c-boron phosphide, S atom occupying a P lattice site, 1 in 27; MACE-MPA-0 (machine-learned potential); substitution energy 0.9 eV